Calculated properties

MnCuF4 in #65
functional: DFT-HSE06
largest spin moment on one atom: 4.033 μB

NiO8Cl2, sheet
functional: PBEsol+U
largest spin moment on one atom: 1.723 μB

CdNiCl4 in #12, -2.4% uniaxial strain along [010]
functional: rVV10
largest spin moment on one atom: 1.493 μB
energy relative to the unstrained cell: 2.584 meV/atom
uniaxial stress, positive in tension: -1.550 GPa

Ag2MnSnS4 in #121, +2% biaxial strain in the (001) plane
functional: revPBE
largest spin moment on one atom: 4.090 μB

Cu2FeTiSe4 in #121
functional: DFT-r2SCAN
largest spin moment on one atom: 3.294 μB
density of states within about 0.4 eV of the Fermi level: 0.298 states/eV per atom

PbCoBO4 in Pnma
functional: DFT-r2SCAN
largest spin moment on one atom: 0.000 μB

CsFeTlF6 in Imma
functional: DFT-r2SCAN
largest spin moment on one atom: 3.880 μB

Y2VN2O2 in #187, at 2.5 GPa
functional: DFT-HSE06
largest spin moment on one atom: 1.138 μB

V2WMoTe8 in P-6m2
functional: DFT-HSE06
largest spin moment on one atom: 1.444 μB

CaMnO3 in I4/mcm
functional: DFT-PBE
largest spin moment on one atom: 2.485 μB
experiment: CaMnO3 (perovskite, Pnma): ordered moment 2.7 μB (for Mn, 97% of Mn as Mn4+)

PbVO3 in P4mm, spins ferromagnetic
functional: DFT-HSE06
largest spin moment on one atom: 1.003 μB

HfTi2VO8 in #6, +2.4% uniaxial strain along [100]
functional: HSEsol
largest spin moment on one atom: 0.785 μB

SrTi2ZrO6 in #123, at 8 GPa
functional: DFT-PBE
remark: doubtful
largest spin moment on one atom: 0.001 μB

Na4CoP2O8 in #2
functional: PBE+U
largest spin moment on one atom: 2.730 μB

V3Cu3O8 in #166
functional: DFT-r2SCAN
largest spin moment on one atom: 1.290 μB

Mn2Sb2O5 in P-3m1, at 3 GPa
functional: optB88-vdW
largest spin moment on one atom: 4.498 μB